| formula | symmetry | theory | result |
|---|---|---|---|
| AsCd3ClI2 | Pm | r2SCAN+SOC | hole-band spin splitting 0.00 meV; valence-band spin-splitting coefficient α 0.31 eV Å; conduction-band spin splitting 0.00 meV; conduction-band spin-splitting coefficient α 0.14 eV Å |
| C11H20Cl2GeN2 | Cc | r2SCAN+SOC | hole-band spin splitting 0.00 meV; conduction-band spin splitting 0.00 meV |
| Tl2CeSe2Cl2 | I4/mmm | r2SCAN+SOC | hole-band spin splitting 0.00 meV; valence-band spin-splitting coefficient α 0.00 eV Å; conduction-band spin splitting 0.00 meV; conduction-band spin-splitting coefficient α 0.00 eV Å |
| InRb3S3 | C2/m | r2SCAN+SOC | hole-band spin splitting 0.00 meV; valence-band spin-splitting coefficient α 0.00 eV Å; conduction-band spin splitting 0.00 meV; conduction-band spin-splitting coefficient α 0.00 eV Å |
| O2Sb2Se3Sr2 | C2/m | r2SCAN+SOC | hole-band spin splitting 0.00 meV; valence-band spin-splitting coefficient α 0.00 eV Å; conduction-band spin splitting 0.00 meV; conduction-band spin-splitting coefficient α 0.00 eV Å |
| C17H15NO4 | P1 | r2SCAN+SOC | hole-band spin splitting 0.00 meV; conduction-band spin splitting 0.00 meV |
| SiS2 | P21/c | r2SCAN+SOC | hole-band spin splitting 0.00 meV; valence-band spin-splitting coefficient α 0.00 eV Å; conduction-band spin splitting 0.00 meV; conduction-band spin-splitting coefficient α 0.00 eV Å |
| BaIn2Te4 | P4/nbm | r2SCAN+SOC | hole-band spin splitting 0.00 meV; valence-band spin-splitting coefficient α 0.00 eV Å; conduction-band spin splitting 0.00 meV; conduction-band spin-splitting coefficient α 0.00 eV Å |